Simulation summary

* amorphous In-Ga-Zn oxide (In:Ga:Zn = 1:3:2), O atom (bonded to 2 Ga and 1 Zn; 3.01 Å from the defect) at interstitial H (charge +1; as a hydroxyl; nearest metals Ga at 2.5 Å, Zn at 2.6 Å, Zn at 2.6 Å, Zn at 2.7 Å and Zn at 2.7 Å): LAK on r²SCAN geometries (remark: such values missed their lab check; a learned potential made the glass) C_Q (e²qQ/h) of ¹⁷O 4.56 MHz
* a-InGaZnO₄ obtained at a quenching rate of 3 K ps⁻¹, O atom (bonded to 2 In and 1 Ga; 2.97 Å from the defect) at interstitial H (charge -1; as a hydroxyl; nearest metals In at 2.3 Å, Ga at 2.5 Å, In at 2.5 Å, Ga at 2.8 Å and Zn at 3.0 Å): HSE06 on r²SCAN geometries (remark: such values missed their lab check; a learned potential made the glass; metals trap two of the electrons, and in HSE06 such forms are almost never as stable as charge +1) C_Q (e²qQ/h) of ¹⁷O 5.14 MHz
* amorphous oxide with a metal composition of In:Ga:Zn = 4:2:3, O atom (bonded to 2 Ga and 1 Zn; to 2 Ga and 2 Zn without the defect; 2.44 Å from the defect) at an O vacancy holding one H (charge -1; as H on metal; the missing O was bonded to 1 In, 1 Ga and 2 Zn; nearest metals Zn at 1.6 Å, In at 2.0 Å, In at 2.2 Å, Zn at 2.3 Å and Ga at 3.0 Å): HSE06 on r²SCAN geometries (remark: such values missed their lab check; a learned potential made the glass; it may ionize in a larger cell; metals trap two of the electrons, and in HSE06 such forms are almost never as stable as charge +1) C_Q (e²qQ/h) of ¹⁷O 4.94 MHz
* amorphous oxide with a metal composition of In:Ga:Zn = 1:4:1, O atom (bonded to 2 Ga and 1 Zn; 3.05 Å from the defect) at interstitial H (charge -1; as a hydroxyl; nearest metals Ga at 2.4 Å, Ga at 2.5 Å, Ga at 2.9 Å, In at 3.1 Å and Ga at 3.3 Å): HSE06 on r²SCAN geometries (remark: such values missed their lab check; a learned potential made the glass; metals trap two of the electrons, and in HSE06 such forms are almost never as stable as charge +1) C_Q (e²qQ/h) of ¹⁷O 6.14 MHz